HSE06 with spin-orbit coupling run on Sr2AsCl in R-3m finished: excess of the least direct gap over the band gap by HSE06 with spin-orbit coupling = 0.11 eV, narrowing of HSE06's band gap by spin-orbit coupling = 0.08 eV